Relaxed structures from a DFT study of these cases:
- the reaction Ru(cymene)(chd·H)* + H2 → Ru(chd·H)(H2)* + cymene (with the co-reactant's H-H bond parted) on AlN(0001), with NH2 on three in four of the top Al atoms and NH3 on the rest, carrying the product of N-H* + Ru(cymene)(chd) → N-Ru(cymene)(chd·H)*
- the reaction Ru(cymene)(chd·H)* + H2 → RuH(cymene)* + chd·H2 on AlN(0001), with NH2 on three in four of the top Al atoms and NH3 on the rest, carrying the product of N-H* + Ru(cymene)(chd) → N-Ru(cymene)(chd·H)*

They can include metastable forms and reference structures, such as a clean host or a free molecule. Learned potentials proposed many of the starting structures, and made any amorphous part.

A slab (Al48C10H50N60Ru), relaxed in r2SCAN+rVV10 with the first 57 atoms held:
169
Lattice="10.7517 0 0 -5.3759 9.3113 0 0 0 32.5" pbc="T T F"
H 1.787 0.009 6
H -0.886 1.552 6
H 1.786 3.095 6
H 7.163 3.113 6
H 4.49 4.656 6
H 1.787 6.216 6
H 7.163 6.199 6
H -0.885 7.759 6
H 1.787 9.303 6
N 7.169 0.002 7.022
N 4.48 1.552 7.023
N 9.854 1.552 7.022
N 1.793 3.106 7.022
N 7.169 3.103 7.022
N -0.896 4.656 7.023
N 4.478 4.656 7.022
N -3.583 6.209 7.023
N 1.793 6.206 7.022
N -0.897 7.76 7.023
N 4.48 7.759 7.023
N -3.583 9.31 7.023
Al 3.621 0.063 7.587
Al 0.896 1.552 7.617
Al 6.199 1.552 7.587
Al 3.62 3.04 7.587
Al -1.755 3.167 7.587
Al 0.823 4.656 7.587
Al 6.272 4.656 7.617
Al -1.755 6.144 7.587
Al 3.62 6.271 7.587
Al 0.896 7.76 7.617
Al 6.199 7.759 7.587
Al 3.621 9.248 7.587
N 3.584 0 9.482
N 8.96 0 9.482
N 0.896 1.552 9.482
N 6.272 1.552 9.482
N -1.792 3.104 9.482
N 3.584 3.104 9.482
N 0.896 4.656 9.482
N 6.272 4.656 9.482
N -1.792 6.208 9.482
N 3.584 6.208 9.482
N -4.48 7.759 9.482
N 0.896 7.759 9.482
Al 1.792 0 10.07
Al 7.168 0 10.07
Al -0.896 1.552 10.07
Al 4.48 1.552 10.07
Al 1.792 3.104 10.07
Al 7.168 3.104 10.07
Al -0.896 4.656 10.07
Al 4.48 4.656 10.07
Al -3.584 6.208 10.07
Al 1.792 6.208 10.07
Al -0.896 7.759 10.07
Al 4.48 7.759 10.07
N 1.79 0.001 11.95
N 4.477 1.551 11.948
N 1.792 3.101 11.948
N 7.168 3.108 11.948
N -0.892 1.554 11.953
N -0.897 4.656 11.96
N 4.483 4.653 11.95
N 1.791 6.213 11.95
N 7.164 6.203 11.95
N -0.893 7.76 11.951
N 4.48 7.759 11.958
N 1.791 9.308 11.951
Al 3.582 0.001 12.568
Al 8.96 0.005 12.561
Al 0.901 1.552 12.577
Al 6.269 1.555 12.551
Al 3.583 3.102 12.569
Al 8.956 3.1 12.567
Al 0.904 4.656 12.56
Al 6.271 4.654 12.579
Al -1.799 6.214 12.562
Al 3.583 6.201 12.563
Al -4.474 7.758 12.569
Al 0.895 7.76 12.578
N 3.584 -0.001 14.445
N 8.959 0.008 14.447
N 6.269 1.558 14.422
N 3.583 3.1 14.447
N 0.904 4.66 14.44
N -1.799 6.213 14.445
N 3.583 6.204 14.446
N 0.902 1.553 14.451
N 8.953 3.105 14.461
N 6.269 4.647 14.456
N 0.896 7.766 14.461
N 6.275 7.751 14.453
Al 7.15 0.019 15.039
Al 4.489 1.551 15.038
Al -0.893 4.663 14.971
Al 4.48 7.761 14.98
Al 1.793 0 15.085
Al -0.885 1.561 15.072
Al 1.792 3.099 15.079
Al 7.147 3.095 15.067
Al 4.476 4.652 15.072
Al 1.795 6.215 15.072
Al 7.171 6.193 15.09
Al -0.898 7.762 15.069
N 7.2 0.14 16.917
N 4.48 1.468 16.931
N 9.85 1.471 16.934
N 1.687 3.174 16.939
N -0.783 4.741 16.91
N 4.525 4.676 16.901
N 7.11 6.162 16.933
N 1.873 6.317 16.933
N -0.886 7.61 16.924
N 4.381 7.714 16.926
N -3.748 9.213 16.92
N 7.156 2.975 16.956
H 8.133 0.534 17.118
H 4.012 0.592 17.149
H -0.74 5.762 17.146
H -0.062 0.93 17.178
H 8.054 2.59 17.233
H 0.095 4.254 17.189
H 3.487 7.225 17.166
H 3.847 2.179 17.282
H 6.33 5.623 17.302
H 1.033 6.722 17.333
H 5.177 7.191 17.293
H -1.799 7.811 17.32
H -3.782 8.26 17.274
H 4.387 8.641 17.347
H 1.428 2.328 17.427
H 2.524 3.541 17.378
H 4.939 3.919 17.433
H 7.1 3.9 17.371
H -1.587 4.345 17.386
H 1.949 5.413 17.386
H -0.26 8.22 17.447
H 1.845 8.537 17.356
H -0.799 2.324 17.467
H 3.911 5.199 17.503
H 2.144 0.463 17.581
H -2.895 6.227 17.605
Ru 6.135 1.397 18.332
H 5.507 0.025 18.789
H 6.08 4.746 19.175
H 3.61 4.029 19.358
H 8.14 2.907 19.563
H 8.457 0.433 19.746
C 7.314 2.255 19.841
C 7.478 0.844 19.989
C 5.979 2.763 19.983
H 3.995 5.614 20.042
C 5.671 4.242 20.06
C 4.177 4.54 20.139
C 5.041 1.698 20.222
H 3.985 1.952 20.192
C 6.694 0.178 21.051
H 3.773 4.219 21.101
C 5.44 0.633 21.169
H 7.459 4.704 21.227
C 6.378 4.837 21.285
H 2.323 7.615 21.276
H 6.168 5.907 21.367
H 4.747 0.291 21.931
C 1.966 8.446 21.895
H 6.029 4.348 22.197
H 2.843 8.842 22.419
H 1.275 8.045 22.637

A slab (Al48C16H58N60Ru), relaxed in r2SCAN+rVV10 with the first 57 atoms held:
183
Lattice="10.7517 0 0 -5.3759 9.3113 0 0 0 32.5" pbc="T T F"
H 1.787 0.009 6
H -0.886 1.552 6
H 1.786 3.095 6
H 7.163 3.113 6
H 4.49 4.656 6
H 1.787 6.216 6
H 7.163 6.199 6
H -0.885 7.759 6
H 1.787 9.303 6
N 7.169 0.002 7.022
N 4.48 1.552 7.023
N 9.854 1.552 7.022
N 1.793 3.106 7.022
N 7.169 3.103 7.022
N -0.896 4.656 7.023
N 4.478 4.656 7.022
N -3.583 6.209 7.023
N 1.793 6.206 7.022
N -0.897 7.76 7.023
N 4.48 7.759 7.023
N -3.583 9.31 7.023
Al 3.621 0.063 7.587
Al 0.896 1.552 7.617
Al 6.199 1.552 7.587
Al 3.62 3.04 7.587
Al -1.755 3.167 7.587
Al 0.823 4.656 7.587
Al 6.272 4.656 7.617
Al -1.755 6.144 7.587
Al 3.62 6.271 7.587
Al 0.896 7.76 7.617
Al 6.199 7.759 7.587
Al 3.621 9.248 7.587
N 3.584 0 9.482
N 8.96 0 9.482
N 0.896 1.552 9.482
N 6.272 1.552 9.482
N -1.792 3.104 9.482
N 3.584 3.104 9.482
N 0.896 4.656 9.482
N 6.272 4.656 9.482
N -1.792 6.208 9.482
N 3.584 6.208 9.482
N -4.48 7.759 9.482
N 0.896 7.759 9.482
Al 1.792 0 10.07
Al 7.168 0 10.07
Al -0.896 1.552 10.07
Al 4.48 1.552 10.07
Al 1.792 3.104 10.07
Al 7.168 3.104 10.07
Al -0.896 4.656 10.07
Al 4.48 4.656 10.07
Al -3.584 6.208 10.07
Al 1.792 6.208 10.07
Al -0.896 7.759 10.07
Al 4.48 7.759 10.07
N 7.164 0.002 11.948
N -0.892 1.551 11.946
N 1.797 3.095 11.95
N 1.785 6.213 11.941
N 1.793 0.004 11.956
N 4.479 1.55 11.953
N 7.165 3.108 11.951
N 4.488 4.646 11.952
N -0.903 4.658 11.957
N -3.582 6.205 11.956
N -0.899 7.766 11.954
N 4.485 7.76 11.954
Al 0.9 4.648 12.539
Al 3.583 6.198 12.537
Al 3.583 0.01 12.588
Al 8.956 0.005 12.556
Al 0.894 1.55 12.581
Al 6.266 1.558 12.566
Al 3.589 3.094 12.585
Al 8.956 3.095 12.56
Al 6.276 4.657 12.587
Al -1.792 6.219 12.573
Al -4.469 7.76 12.567
Al 0.89 7.765 12.564
N 8.95 -0.001 14.436
N 6.272 1.563 14.443
N 8.962 3.094 14.441
N 0.897 4.642 14.407
N 3.575 6.197 14.402
N 0.888 7.769 14.438
N 3.579 0.014 14.478
N 0.885 1.549 14.458
N 3.593 3.087 14.475
N 6.283 4.661 14.47
N -1.779 6.224 14.472
N -4.475 7.755 14.454
Al 4.467 7.747 14.947
Al 7.145 0.015 15.041
Al -0.887 4.651 14.959
Al 1.783 6.201 15.004
Al 1.773 0.006 15.089
Al 4.509 1.539 15.12
Al 9.85 1.545 15.092
Al 1.792 3.096 15.062
Al 7.174 3.102 15.074
Al 4.478 4.655 15.063
Al -3.581 6.209 15.096
Al -0.88 7.788 15.087
N 1.769 6.263 16.845
N 9.798 1.464 16.937
N 1.721 3.192 16.906
N 7.265 3.166 16.93
N -0.935 4.534 16.904
N 4.499 4.651 16.898
N 4.412 7.66 16.884
N -3.7 9.241 16.927
N 1.735 9.267 16.919
N 4.58 1.444 17.047
N 7.089 6.221 16.962
N -0.932 7.996 16.98
H -1.809 4.007 17.145
H 3.577 7.104 17.142
H 2.009 8.303 17.08
H -1.841 8.46 17.115
H -0.08 4.046 17.211
H 1.014 6.824 17.212
H 5.259 7.173 17.21
H 7.92 0.482 17.255
H 3.612 1.3 17.317
H 4.756 2.404 17.349
H 6.431 3.635 17.271
H 5.236 5.217 17.304
H 1.701 5.354 17.295
H 4.36 8.599 17.285
H -0.137 1.083 17.397
H 7.222 2.277 17.421
H 1.177 2.489 17.383
H 2.588 3.312 17.411
H 3.658 4.916 17.394
H 7.251 5.318 17.396
H -0.972 5.423 17.384
H -3.036 6.86 17.432
H -1.035 7.15 17.523
H -3.995 8.437 17.456
H 1.881 0.669 17.58
H 9.31 2.093 17.555
Ru 5.499 0.06 18.487
H 2.701 1.937 18.747
H 5.254 3.443 18.681
H 2.384 7.919 18.73
H 0.226 6.683 18.794
C 0.489 7.348 19.607
H 4.564 7.263 19.63
C 1.727 8.042 19.575
C 5.273 3.061 19.699
H 9.103 0.333 19.772
C 3.06 1.774 19.764
C 3.886 0.509 19.928
C 5.976 1.721 19.861
H 3.299 3.927 19.968
H 7.014 1.785 20.186
C 3.838 3.009 20.234
H 5.801 8.394 20.211
H 5.832 3.813 20.271
H -2.127 6.623 20.32
H -2.041 8.965 20.313
C 5.202 0.679 20.441
H 2.15 1.68 20.37
H -1.138 5.168 20.352
C 4.834 7.937 20.446
C 3.763 9.014 20.672
C 2.396 8.376 20.795
C -1.316 6.124 20.86
C -0.074 6.96 20.867
H 5.603 0.023 21.187
H 3.881 2.971 21.327
H 4.953 7.33 21.347
H -0.277 1.086 21.66
C 9.52 0.591 21.852
H -1.665 5.901 21.869
H 8.764 1.358 22.035
C 0.597 7.285 22.016
C 1.828 7.999 21.983
H 9.638 0.006 22.767
H 2.324 8.218 22.922
H 0.196 6.973 22.975

A slab (Al48C6H46N60Ru), relaxed in r2SCAN+rVV10 with the first 57 atoms held:
161
Lattice="10.7517 0 0 -5.3759 9.3113 0 0 0 32.5" pbc="T T F"
H 1.787 0.009 6
H -0.886 1.552 6
H 1.786 3.095 6
H 7.163 3.113 6
H 4.49 4.656 6
H 1.787 6.216 6
H 7.163 6.199 6
H -0.885 7.759 6
H 1.787 9.303 6
N 7.169 0.002 7.022
N 4.48 1.552 7.023
N 9.854 1.552 7.022
N 1.793 3.106 7.022
N 7.169 3.103 7.022
N -0.896 4.656 7.023
N 4.478 4.656 7.022
N -3.583 6.209 7.023
N 1.793 6.206 7.022
N -0.897 7.76 7.023
N 4.48 7.759 7.023
N -3.583 9.31 7.023
Al 3.621 0.063 7.587
Al 0.896 1.552 7.617
Al 6.199 1.552 7.587
Al 3.62 3.04 7.587
Al -1.755 3.167 7.587
Al 0.823 4.656 7.587
Al 6.272 4.656 7.617
Al -1.755 6.144 7.587
Al 3.62 6.271 7.587
Al 0.896 7.76 7.617
Al 6.199 7.759 7.587
Al 3.621 9.248 7.587
N 3.584 0 9.482
N 8.96 0 9.482
N 0.896 1.552 9.482
N 6.272 1.552 9.482
N -1.792 3.104 9.482
N 3.584 3.104 9.482
N 0.896 4.656 9.482
N 6.272 4.656 9.482
N -1.792 6.208 9.482
N 3.584 6.208 9.482
N -4.48 7.759 9.482
N 0.896 7.759 9.482
Al 1.792 0 10.07
Al 7.168 0 10.07
Al -0.896 1.552 10.07
Al 4.48 1.552 10.07
Al 1.792 3.104 10.07
Al 7.168 3.104 10.07
Al -0.896 4.656 10.07
Al 4.48 4.656 10.07
Al -3.584 6.208 10.07
Al 1.792 6.208 10.07
Al -0.896 7.759 10.07
Al 4.48 7.759 10.07
N 7.166 0 11.948
N -0.891 1.552 11.946
N 1.787 6.209 11.942
N 1.79 0.003 11.953
N 4.478 1.553 11.951
N 1.795 3.097 11.951
N 7.166 3.11 11.95
N -0.899 4.657 11.959
N 4.486 4.651 11.954
N -3.582 6.204 11.956
N -0.898 7.765 11.952
N 4.483 7.755 11.955
Al 3.581 0.01 12.577
Al 8.961 0.003 12.552
Al 0.895 1.552 12.58
Al 6.267 1.558 12.56
Al 3.587 3.1 12.582
Al 8.957 3.096 12.561
Al 0.902 4.651 12.553
Al 6.273 4.657 12.588
Al -1.792 6.217 12.569
Al 3.578 6.198 12.555
Al -4.472 7.759 12.567
Al 0.894 7.758 12.56
N 6.273 1.56 14.436
N 8.96 3.095 14.443
N 0.899 4.647 14.429
N 3.565 6.198 14.43
N 0.892 7.762 14.432
N 3.584 9.309 14.43
N 3.575 0.015 14.461
N 0.888 1.552 14.457
N 3.589 3.096 14.466
N 6.28 4.659 14.472
N -1.78 6.223 14.466
N 6.274 7.752 14.454
Al 7.152 0.008 15.011
Al -0.889 4.652 14.965
Al 4.468 7.747 14.963
Al 1.773 0.005 15.081
Al 4.502 1.546 15.093
Al 9.853 1.547 15.086
Al 1.795 3.095 15.073
Al 7.172 3.099 15.075
Al 4.478 4.653 15.077
Al -3.58 6.208 15.091
Al 1.771 6.208 15.059
Al -0.88 7.791 15.057
N 9.805 1.477 16.93
N 1.737 3.17 16.922
N 7.255 3.159 16.934
N -0.939 4.536 16.912
N 4.509 4.618 16.921
N 1.755 6.238 16.91
N 4.426 7.642 16.909
N -0.927 8.002 16.937
N -3.701 9.23 16.917
N 1.803 9.245 16.878
N 4.556 1.481 16.995
N 7.098 6.212 16.957
H 2.1 8.295 17.08
H -1.849 8.427 17.105
H 7.977 0.489 17.19
H -1.818 4.02 17.156
H -0.094 4.034 17.218
H 3.599 7.085 17.187
H 5.281 7.154 17.213
H 3.598 1.293 17.272
H 4.699 2.447 17.3
H 6.403 3.596 17.276
H 5.238 5.191 17.331
H 1.699 5.308 17.319
H 4.382 8.574 17.323
H -0.143 1.071 17.389
H 7.24 2.264 17.414
H 1.165 2.48 17.387
H 2.605 3.254 17.433
H 3.661 4.892 17.4
H 7.236 5.297 17.374
H -0.952 5.424 17.393
H -3 6.821 17.43
H 1.109 6.826 17.425
H -3.968 8.412 17.439
H -0.941 7.155 17.484
H 1.867 0.659 17.572
H 9.321 2.1 17.556
Ru 5.565 0.022 18.375
H 5.268 3.283 18.848
H 2.774 1.778 18.862
H 0.394 7.911 19.035
H 1.446 8.737 19.087
C 5.32 2.853 19.848
C 3.993 0.271 19.897
C 3.143 1.532 19.861
C 6.054 1.521 19.904
H 7.095 1.589 20.208
H 3.346 3.657 20.246
H -1.92 8.675 20.167
C 5.321 0.394 20.401
C 3.907 2.733 20.421
H 5.881 3.584 20.443
H 2.242 1.367 20.464
H 0.39 8.961 21.05
H 3.985 2.603 21.505

A molecule (C10H14), relaxed in r2SCAN+rVV10:
24
C10H14
C 2.55 1.308 -0.403
C 1.186 1.215 -1.09
C 0.529 2.595 -1.177
C 0.287 0.212 -0.403
C -0.123 0.39 0.917
C -0.946 -0.537 1.543
C -1.39 -1.676 0.874
C -2.291 -2.674 1.541
C -0.979 -1.855 -0.446
C -0.157 -0.928 -1.071
H 2.445 1.678 0.619
H 3.207 1.995 -0.941
H 3.036 0.332 -0.357
H 1.347 0.855 -2.111
H 0.363 3.01 -0.18
H 1.166 3.291 -1.726
H -0.437 2.541 -1.681
H 0.203 1.264 1.471
H -1.249 -0.374 2.572
H -1.898 -3.688 1.445
H -3.285 -2.672 1.088
H -2.408 -2.456 2.603
H -1.307 -2.734 -0.992
H 0.149 -1.091 -2.1
